Simulation summary

We ran r²SCAN on ZrTe (zirconium telluride) (P-6m2, hexagonal) and found that its bulk modulus B is 100 GPa.
When HfNi2Al5 (I4/mmm) is calculated with r²SCAN, the bulk modulus B is 135 GPa.